LAK + a Boltzmann-Landauer line model gives a polycrystalline hcp Ru interconnect line with a 1 nm nonconducting liner (trench twice as deep as wide, 295 K, diffuse walls, grain length three times the conductor's width) (remark: not checked against measurements; some of the line model's inputs missed their lab checks; the functionals differ widely on the bulk resistivity; the grain boundaries' resistance may not be converged) a R/L (w_trench = 12 nm) of 622 Ω/μm.

r2SCAN+rVV10 gives Mg/Si co-substituted wurtzite GaN with cation-site fractions of 8.33% Mg and 8.33% Si (stress-free, one quasi-random Ga40Mg4Si4N48 cell, single domain) (remark: not checked against measurements) an e33 piezoelectric coefficient of 0.81 C/m2, an e31 piezoelectric coefficient of -0.45 C/m2, an e15 piezoelectric coefficient of -0.31 C/m2 and an effective e31 of a clamped film of -0.66 C/m2.

optB88-vdW on rev-vdW-DF2 geometries predicts that an ordered monolayer of the phosphonic acid C4H11O3P (R-PO(OH)2 → RPO3H* + ½ H2, R = butyl) on pristine (100) facet of Cu (5.26 molecules per nm², 2 per cell) (remark: not checked against measurements; noisy by about 0.05 eV) has a work function of the bare surface of 4.84 eV.

optB88-vdW//r2SCAN+rVV10 predicts that the reaction Mo-[C3H7Si]* + MoO2Cl2 → Mo-MoOCl2(O[C3H7Si])* at a full inhibitor layer of trichloro(propyl)silane (bound by Si(nPr)Cl3 → SiC3H7* + 3 Cl*; 2.0 per nm²) on clean (110) surface of molybdenum (1.54 nm² cell) (remark: not checked against measurements; from a constrained structure, not a true saddle; the top may be a constrained point on the way into the layer) has an E_TS − E(separated reactants) of -0.57 eV.

scalar-relativistic PBE0 predicts that an isolated neutral Mn–Pd atom pair (lowest electronic state found, head-on collision, by centre-of-mass energy) (remark: not checked against measurements) has a minimum internuclear distance at a collision energy of 1000 eV of 0.602 Å and a minimum internuclear distance at a collision energy of 3000 eV of 0.4226 Å.

ωB97M-V//ωB97X-D3(BJ) predicts that gaseous SiMe(OMe) (name: methoxo(methyl)silicon) has a Si 3p character of the orbital vacated on vertical ionization of 38 %, a Si 3s character of the orbital vacated on vertical ionization of 27 %, a C 2p character of the orbital vacated on vertical ionization of 14 %, an O 2p character of the orbital vacated on vertical ionization of 10 %, a H 1s character of the orbital vacated on vertical ionization of 4 % and a share of the vertical-ionization hole orbital not accounted for by the isolated atoms' occupied shells of 4 %.

r2SCAN with semicore states gives an In atom (bonded to 6 O at 2.10 to 2.27 Å) in amorphous In-Ga-Zn oxide (In:Ga:Zn = 10:1:1) (defect-free, quenched sample 4) (remark: such values missed their lab check, which had only other elements; a learned potential made the glass) a ¹¹⁵In C_Q of 151 MHz.

r2SCAN + Landauer transport gives the C40 VSi2(0001) / 7 atomic planes of Ta-terminated rock-salt TaN(111) / C40 VSi2(0001) junction (listed from the bottom up, matched at 3:7:3 surface cells, strained by up to 3.1%, each crystal's close-packed rows turned from the last one's by 18° then 18°) (remark: this method missed its lab check on sharp joins of pure metals; an idealized interface) an ASR (area-specific resistance) of 5.67 fΩ m², a mean electron reflection probability of 68.0 % and an areal Landauer conductance of 0.1198 ×10¹⁵ S/m².